Computed values

r²SCAN+rVV10 predicts that K₂RhC₂ (P-3m1, trigonal) has a majority-minus-minority spin polarisation of the current of 0.0 %, a √⟨v_F²⟩ of 7.60 10⁵ m/s, a smallest principal plasma frequency of 0.25 eV, a resistivity–mean free path product of 22.5 10⁻¹⁶ Ω m², a (ρλ)_min (best transport axis) of 7.5 10⁻¹⁶ Ω m² and a max. plasma freq. of 7.04 eV.
r²SCAN+rVV10 gives LaCuP₂ (P4/nmm, tetragonal) a majority-minus-minority spin polarisation of the current of 0.0 %, a √⟨v_F²⟩ of 9.43 10⁵ m/s, a smallest principal plasma frequency of 0.98 eV, a resistivity–mean free path product of 20.6 10⁻¹⁶ Ω m², a (ρλ)_min (best transport axis) of 13.9 10⁻¹⁶ Ω m² and a ρ × λ (worst-case axis) of 420.9 10⁻¹⁶ Ω m².
DFT-r2SCAN gives C15 TaV2 (Fd-3m) a majority-minus-minority spin polarisation of the current of 0.0 %, a smallest principal plasma frequency of 3.29 eV, a maximum plasma frequency over all directions of 3.29 eV, a resistivity–mean free path product of 9.5 10⁻¹⁶ Ω m², a (ρλ)_min (best transport axis) of 9.5 10⁻¹⁶ Ω m² and a ρ × λ (worst-case axis) of 9.5 10⁻¹⁶ Ω m².
r²SCAN+rVV10 predicts that K₂VMo₅S₆ (Pm, monoclinic) has a majority-minus-minority spin polarisation of the current of 0.0 %, a √⟨v_F²⟩ of 3.89 10⁵ m/s, a smallest principal plasma frequency of 0.25 eV, a resistivity–mean free path product of 63.1 10⁻¹⁶ Ω m², a (ρλ)_min (best transport axis) of 21.6 10⁻¹⁶ Ω m² and a max. plasma freq. of 3.26 eV.